Al3Nb (I4/mmm), V_Al–V_Nb complex, tetragonal D0_22-ordered, space group I4/mmm (No. 139) by GGA-PBEsol (remark: the same calculation in r2SCAN missed its lab check on diffusion in compounds) -> effective formation energy (stoichiometric crystal at 300 °C) 3.49 eV
clean TiN(100) surface, reaction [C2H6N]* + Ru(dmbd)(CO)3 → [C2H6N]Ru(dmbd)(CO)2* + CO (Ru(dmbd)(CO)3 = tricarbonyl(2,3-dimethylbutadiene)ruthenium) at a full inhibitor layer of bis(dimethylamino)dimethylsilane (bound by SiMe2(NMe2)2 → SiC4H12N* + C2H6N*; 1.1 per nm²), less one molecule per cell,, 1.78 nm² periodic slab, gas held at 10 Pa by transition-state theory on rev-vdW-DF2//r2SCAN+rVV10 (remark: not checked against measurements; a lower path may exist; from a constrained structure, not a true saddle; with estimated vibrations) -> Arrhenius activation energy of the reaction from the adsorbed state (250 °C) 2.91 eV, log10 of the rate constant of the reaction from the adsorbed state in s⁻¹ (250 °C) -14.9, log10 of the reverse rate constant in s⁻¹ (250 °C) 4.8, log10 of the reaction probability per collision (250 °C) -23.8
the gas-phase dissociative electron attachment e⁻ + Ti(NMe2)(OH) → Ti(OH)⁻ + NMe2 by ωB97M-V//ωB97X-D3(BJ) (remark: not checked against measurements) -> thermochemical threshold energy at 0 K 2.74 eV
Mo (Im-3m), freestanding (111) thin film (t = 0.73 nm), 8 atomic planes, ordered array of 5.8 N adatoms per nm² on the upper surface by r²SCAN -> height of N above the film's highest atom 0.24 Å, shortest distance from adsorbed N to Mo 1.94 Å
gas-phase reaction ScMe3 → ScMe2 + Me by a collision-limit estimate on ωB97M-V//PBE0-D3(BJ) (remark: not checked against measurements) -> log10 of an upper bound on the high-pressure rate constant in s⁻¹ (200 °C) -14.9, log10 of an upper bound on the high-pressure rate constant in s⁻¹ (300 °C) -9.4, log10 of an upper bound on the high-pressure rate constant in s⁻¹ (400 °C) -5.5
gas-phase reaction Pt(CH2CHCH2)2 → PtH(CH2CHCH2) + CH2CCH2 by transition-state theory on r2SCAN-D4//PBE0-D3(BJ) with Lindemann falloff (remark: the same calculation in ωB97M-V missed its lab check on main-group rates; the saddle lies below the separated products; a bond opens before this saddle, over an unknown barrier) -> log10 of an upper bound on the rate constant in s⁻¹ (300 °C, in 100 Pa of N2) -4.4
methylated amorphous SiO2 with 2.8 × 10¹⁴ Si-CH3/cm² and 1.4 × 10¹⁴ OH/cm² (SiOCH model), reaction CHO2* + H2 → HCOOH + H* at a full inhibitor layer of HCOOH (bound by HCOOH + OH* → CHO2* + H2O; 1.4 per nm²), cell footprint 1.45 nm² by r2SCAN+rVV10 (remark: one patch of a glass that a learned potential made; the slab may have a lower form) -> Bader charge of the reacting Si atom at the transition state 3.30 e
InGaZnO4 (P2/m), Mn atom occupying a Ga lattice site, Ga and Zn ordered in rows, charge +2, spin 1, about Cs symmetry, nucleus: Ga with 5 O at 1.85 to 2.09 Å, 3.35 Å from the atom with the most spin, mean of 2 alike by HSE -> quadrupole coupling eQVzz/h of ⁶⁹Ga 31.0 MHz, field-gradient asymmetry η 0.33, net spin on the atom (in its Voronoi cell) 0.001 electrons, net s spin on the atom (in its PAW sphere) 0.001 electrons, net d spin on the atom (in its PAW sphere) -0.001 electrons
bare Cu(111) versus methylated amorphous SiO2 (a model of SiOCH), with 2.8 Si-CH3 and 1.4 OH per nm², initial uptake of RuO4 after the inhibitor aniline (100 Pa; a full layer wherever it stays), precursor at 10 Pa by transition-state theory on rev-vdW-DF2//r2SCAN+rVV10 (no better than guessing on published processes) (remark: this method missed its lab check on sticking probabilities; first steps on ideal surfaces, not a film's selectivity; one patch of a glass that a learned potential made; the slab may have a lower form; this approach missed its lab check on selectivity; uptake on Cu(111) may be too low; uptake on SiOCH is rough) -> log10 of the uptake rate on Cu(111) over that on SiOCH (150 °C) 13.8, log10 of the uptake rate on Cu(111) over that on SiOCH (250 °C) 11.9, log10 of the uptake rate on Cu(111) over that on SiOCH (350 °C) 10.6
h-BN, In atom occupying a B lattice site, under the most favourable growth conditions for the dopant, Δμ_In = 0 eV and Δμ_B = -1.77 eV relative to the elemental phases by r2SCAN+rVV10 with HSE06 band edges (remark: not converged with the cell's size; not checked against measurements) -> formation energy with Fermi level at valence band top (charge +1) 4.54 eV, formation energy with Fermi level at valence band top (charge 0) 5.40 eV, formation energy with Fermi level at valence band top (charge -1) 9.36 eV, formation energy with Fermi level at valence band top (charge -2) 13.35 eV, formation energy with Fermi level in mid gap 5.40 eV
the (116)[1-10] symmetric tilt grain boundary in C11b WSi2 by GGA-PBEsol (remark: not checked against measurements) -> grain boundary energy 1.192 J/m²
the gas-phase reaction ZrCp2Me2 + NH3 → ZrCpMe2(NH2) + CpH by ωB97M-V//PBE0-D3(BJ) (remark: not checked against measurements; the barrier from the reactants' complex may be much higher) -> activation enthalpy at 298 K (one step, from separated reactants) 154.2 kJ/mol, Gibbs energy of activation at 298 K and 1 bar (one step, from separated reactants) 196 kJ/mol, Gibbs energy of activation at 500 K and 1 bar (one step, from separated reactants) 225 kJ/mol, Gibbs energy of activation at 700 K and 1 bar (one step, from separated reactants) 255 kJ/mol
amorphous mixed oxide of indium, gallium and zinc in the atomic proportions 2:2:1, O atom (bonded to 4 In; 3.68 Å from the defect) at interstitial H (charge -1; as H on metal; nearest metals Zn at 1.6 Å, In at 2.0 Å, In at 3.3 Å, Ga at 3.4 Å and In at 3.6 Å) by r²SCAN (remark: not checked against measurements; a learned potential made the glass; usually not the lowest form at this charge; includes a lasting rearrangement of the glass; without the cell's charged background, about 0.2 eV higher per unit of positive charge; with the core hole its sign may differ) -> initial-state O 1s binding-energy shift (relative to its element's mean in the defect-free film) -0.09 eV, initial-state O 1s binding-energy shift (relative to the same atom without the defect) -0.06 eV
gas-phase reaction SiCl4 → SiCl3 + Cl by r2SCAN+rVV10//PBE0-D3(BJ) -> reaction enthalpy at 298 K 443.8 kJ/mol
Si40O40N18C10H14 model of amorphous SiOCN with 11 at.% hydrogen, one Ar atom, at the bottleneck window of one cell, a ring made up of 11 Si, 2 C, 2 N and 7 O, centered 2.28 Å from the nearest atom of the guest-free glass, shortest contact r(Ar···H) = 2.42 Å by transition-state theory on r2SCAN+rVV10 (remark: not checked against measurements; the glass is a bond-switching model; uncertain by an order of magnitude or more; a real film may be far more permeable) -> log10 of the permeability in mol/(m s Pa) (that cell's, dilute gas, 200 °C) -17.1, log10 of the permeability in mol/(m s Pa) (that cell's, dilute gas, 400 °C) -16.2
disordered RuO2 layer on Ru(0001), with 3.8 OH per nm² (a model of ruthenium's native oxide), tetrakis(dimethylamido)hafnium adsorbed on a full inhibitor layer of (dimethylamino)trimethylsilane (bound by SiMe3(NMe2) + H* → SiC3H9* + C2H7N; 2.5 per nm²), cell footprint 1.57 nm² by transition-state theory on r2SCAN+rVV10 (remark: not checked against measurements; one patch of a glass that a learned potential made; with estimated vibrations) -> log10 of the rate constant of molecular desorption in s⁻¹ (150 °C) 11.9
gas-phase dissociative electron attachment e⁻ + TaCl5(SMe2) → TaCl4(SMe2) + Cl⁻ by ωB97M-V//ωB97X-D3(BJ) (remark: not checked against measurements) -> thermochemical threshold energy at 0 K -0.08 eV
gas-phase dissociative ionization e⁻ + Ni(CO)3(py) → Ni(CO)3⁺ + pyridine + 2 e⁻, py: pyridine by B2GP-PLYP-D3(BJ)//ωB97X-D3(BJ) (remark: not checked against measurements; the double hybrid and the other functionals disagree) -> thermochemical threshold energy at 0 K 10.83 eV
gas-phase reaction RhCl(PF3)2 → RhCl(PF3) + PF3 by rev-vdW-DF2//PBE0-D3(BJ) (remark: not checked against measurements; spin-orbit coupling is treated only roughly; a ground state's spin is unsure) -> reaction enthalpy at 298 K 237.8 kJ/mol
breaking of the Al-O bond in [Al(OH)3-OSi(OH)3]⁻ (a model cluster for aluminum silicate) by HCl in aqueous solution, with 3 extra waters treated explicitly, 1 mol L⁻¹ preassembled etchant, metal first coordinates the incoming group by B3LYP-D4/C-PCM (remark: this method missed its lab check; the metal has fewer neighbors than in many solids, so may react far more easily than its film; the metal may hold too few waters; ωB97M-V's barriers on metals are below measured ones; forms with a further bridge, which can be much lower, were left out) -> Gibbs energy rise at 25 °C (between the two points that set ωB97M-V's barrier) 58.0 kJ/mol
F migration (outward) at TaSi2(10-12) (Si termination), fluorine at 1.0 atoms/nm², resurfacing from the most favorable site at most 2.15 Å deep to the most favorable surface site by rev-vdW-DF2 (remark: not checked against measurements; a host atom moved far off its site) -> overall barrier (without zero-point energy) 0.22 eV, zero-point correction to the barrier -0.01 eV, rate prefactor (300 °C) 5.1e+12 s⁻¹
wurtzite GaN with P replacing N at the 180° domain wall on (10-10), inversion boundary IDB* with zigzag structure, defect with q = 0, periodic wall area 99 Å² per defect, wall moved without bending by r2SCAN+rVV10 (remark: not checked against measurements) -> barrier for the wall to step through the defect (easier direction) 3.533 eV, barrier for the wall to step through the defect (harder direction) 3.602 eV, highest overall climb for the wall to pass the defect (easier direction) 3.711 eV, highest overall climb for the wall to pass the defect (harder direction) 3.729 eV, barrier for the same area of wall without the defect 3.439 eV
the reaction CCHCH(C)O* → CCHCHO* + C* on Ru(0001) by RPBE//rev-vdW-DF2 -> activation barrier from the adsorbed reactant 0.65 eV
ZrO2 (polar orthorhombic Pca2₁) doped with Gd on 6.25% of the cation sublattice and charge-balanced by vacancies on 1.56% of O sites, (001)-oriented film, ε = 0% (biaxial), one Zr30Gd2O63 special quasirandom structure, monodomain, x1 along the long cell axis, x3 along P referenced to fluorite by r²SCAN (remark: not checked against measurements) -> piezoelectric constant e33 -1.03 C/m², piezoelectric constant e31 -1.07 C/m², piezoelectric constant e32 -1.59 C/m², piezoelectric constant e15 -0.10 C/m², piezoelectric constant e24 0.85 C/m²
Hf2Si (I4/mcm), missing Si atom by PBEsol + transition-state theory with r2SCAN vibrations (remark: the same calculation in r2SCAN missed its lab check on diffusion in compounds; a lower path may exist) -> log10 of the defect's own diffusion coefficient in cm²/s at 300 °C (in the basal plane) -55.0
acetic acid attack in water that cleaves the Ga–As bond of a Ga(OH)2(H2O)-AsH2 cluster used to model GaAs, 3 additional explicit water molecules, 1 M etchant, pathway in which the metal first binds the incoming group by LC-ωPBE-D3(BJ)/SMD//B3LYP-D4 (remark: this method missed its lab check; a lower path may exist; the metal has fewer neighbors than in many solids, so may react far more easily than its film; the metal may hold too few waters; ωB97M-V's barriers on metals are below measured ones) -> Gibbs energy barrier at 25 °C (largest rise from the reactants or any minimum reached first) 80.7 kJ/mol, log10 of the Eyring rate per bond in s⁻¹ (25 °C, 1 mol/L of etchant) -1.3
gas-phase dissociative ionization e⁻ + triaz → CH3CHNNNCH(CH3)2 + CH3⁺ + 2 e⁻, parent molecule: the neutral radical of the 1,3-diisopropyltriazenido ligand by PBE0-D3(BJ)//ωB97X-D3(BJ) (remark: not checked against measurements) -> thermochemical threshold energy at 0 K 11.38 eV
the gas-phase reaction Si(vinyl)F3 → SiHF3 + C2H2 by PBE0-D3(BJ) (remark: not checked against measurements) -> reaction enthalpy at 298 K 209.5 kJ/mol, reaction entropy at 298 K and 1 bar 136 J/(mol K)
Cl on O's site in a stack of orthorhombic Hf0.5Zr0.5O2 between TiN(111) electrodes, 1.6 Å from the electrode's outer plane at interface 1, at a site bonded to 3 Ti + 1 Zr, 6.3×10¹³ per cm² by r²SCAN (remark: one site in one model; the defect moves or rebonds away from this site; the oxide holds a little charge at the Fermi level; only its sign was checked against measurements) -> shift of the electron barrier (positive if the effective work function rises) -0.02 eV
gas-phase reaction TiH2 → TiH + H by ωB97M(2)//PBE0-D3(BJ) (remark: not checked against measurements) -> bond dissociation enthalpy at 298 K 264.9 kJ/mol
zinc-blende InP, La atom occupying an In lattice site, charge q = 0, n_def = 1×10²⁰ cm⁻³ by r2SCAN + T-matrix and Boltzmann transport (remark: this method missed its lab check) -> mean phonon-defect scattering rate from the mass change alone (0.5 THz) 0.0024 ns⁻¹, mean phonon-defect scattering rate from the mass change alone (1 THz) 0.060 ns⁻¹, mean phonon-defect scattering rate from the mass change alone (1.5 THz) 0.92 ns⁻¹, mean phonon-defect scattering rate from the mass change alone (2 THz) 4.9 ns⁻¹, mean phonon-defect scattering rate from the mass change alone (3 THz) 3.2 ns⁻¹
germanium (100) surface, initially bare with p(2×2) buckled dimers, after adsorption of 6.3 × 10¹⁴ HCl molecules/cm², simulation cell with a 1.28 nm² cross-section parallel to the surface by rev-vdW-DF2//r2SCAN+rVV10 (remark: a rebuilt layer, which a real surface needn't reach; r2SCAN+rVV10 missed its lab check on level shifts) -> shift of the vacuum level from the unmodified surface (against the potential deep in the slab) 1.06 eV